Calculated properties

With an optimally tuned hybrid (PBE-based, with a spin-orbit correction), we obtain for trigonal Mg3Si2Te6 (P-31c) a theoretical smallest vertical gap minus fundamental gap at the optimally tuned hybrid level of 0.00 eV.